DFT results

Calculations on interstitial O next to interstitial O in HfO2 (Pca21) (charge +1, spin 1/2, about C1 symmetry, nucleus: O with 3 Hf at 2.07 to 2.16 Å, 2.63 Å from the atom with the most spin) with HSE06 hybrid DFT (remark: this charge is never the stable one; the electron may be partly the host's own) yield a smallest-magnitude principal value of the ¹⁷O hyperfine tensor of -1.75 MHz, a ¹⁷O A-tensor eigenvalue of intermediate magnitude of -1.83 MHz, a principal component of A(¹⁷O) with the largest absolute value of -12.1 MHz and a core correction A_1c to the ¹⁷O Fermi-contact hyperfine coupling of 2.62 MHz.